First-principles data

O interstitial in a TiN(001)/monoclinic HfO2(010)/TiN(001) stack (monoclinic HfO2 side of interface 1, 6.4 Å from the outer electrode plane, sheet density 9.4×10¹³ cm⁻²) was studied in HSE (remark: one site in one model; the defect moves or rebonds away from this site; includes another atom's leaving its site; includes a wider rearrangement of the stack; a lone defect's would differ; only one void was searched; not checked against measurements), where its formation energy with E_F at the electrode Fermi level, relative to O2 molecules equals -5.51 eV.